Calculations on a Si-for-Hf substitution next to a Si-for-Hf substitution (SiHf–SiHf) in monoclinic HfO2 (charge -1, spin 1/2, about C1 symmetry, nucleus: O with 1 Si at 1.68 Å and 2 Hf at 2.10 to 2.18 Å, 1.68 Å from the atom with the most spin) with PBEsol on HSE06 geometries (remark: this charge is never the stable one) yield an isotropic hyperfine interaction with the oxygen-17 nucleus of -46.8 MHz, a ¹⁷O anisotropic HFCC A_aniso (A∥ = A_iso + 2A_aniso) of -9.12 MHz, a nuclear quadrupole coupling constant of ¹⁷O of -2.67 MHz and an atomic spin population (Voronoi partitioning) of 0.058 electrons.
With PBEsol on HSE06 geometries, we obtain for Sr on Zr's site next to Ta on Zr's site in monoclinic ZrO2 (space group P21/c) (charge 0, spin 1/2, about C1 symmetry, nucleus: Zr with 7 O at 2.04 to 2.31 Å, 3.91 Å from the atom with the most spin) (remark: this charge is never the stable one; the isotropic part lacks core polarization) an axial hyperfine parameter b of ⁹¹Zr (defined by A∥ = a + 2b) of -4.05 MHz.
With DFT-r2SCAN, we obtain for the Re interstitial (Re_i) in Mo3Si (molybdenum silicide) (space group Pm-3n, No. 223) (remark: not checked against measurements; it pushes an atom of Si off its site) a solution energy of Re relative to bulk Re of 7.36 eV.
Calculations on the reaction Hf(N(CH3)2)3(Cp)* → Hf(cyclo[CCHCHCHCH])(N(CH3)2)3* + H* on Si-terminated HfSi(210) (axes b < c < a) with rev-vdW-DF2 yield a TS C···H distance (bond cleavage) of 1.50 Å, a ν_imag of the transition state (magnitude, slab frozen) of 947 cm⁻¹, a q_Bader(ads) at the TS of -0.78 e and a ZPE correction to the forward barrier of -0.19 eV.
Calculations on O_i defect in amorphous In-Ga oxide, cation ratio In:Ga = 1:5 with HSE06 (relaxed in HSE06) (remark: a learned potential made the glass; not checked against measurements, and a related check on crystals missed) yield a site-to-site standard deviation of the 0/-2 thermodynamic transition level of 0.19 eV.
With r2SCAN on HSE06 geometries, we obtain for an Ir-for-Ge substitution (IrGe) in rutile GeO2 (space group P4_2/mnm, No. 136) (charge 0, spin 1/2, about D2h symmetry, nucleus: Ir with 6 O at 1.94 to 1.97 Å, part of the defect and with the most spin) an atomic spin population (Voronoi partitioning) of 0.642 electrons.
Calculations on a Ga-for-Si substitution next to a C interstitial (Ga_Si–C_i) in 4H-SiC (4H polytype, charge 0, spin 1/2, on the quasi-cubic site of Si, about Cs symmetry, nucleus: Si with 5 C at 1.84 to 1.98 Å, 1.97 Å from the atom with the most spin) with DD-PBE0 on HSE06 geometries (remark: the isotropic part lacks core polarization) yield a ²⁹Si isotropic hyperfine coupling constant of 28.9 MHz and a ²⁹Si dipolar hyperfine coupling T (A∥ = a_iso + 2T) of 1.69 MHz.
Calculations on the reaction Bi (adatom) + Si (top layer) → Bi (top layer) + Si (adatom) (an adatom's exchange into the top layer) on clean Si(001)-2×1 (2.36 nm² cell) with RPBE//r2SCAN+rVV10 (remark: not checked against measurements) yield an activation energy barrier (Ea) of 1.33 eV and a backward reaction barrier of 1.25 eV.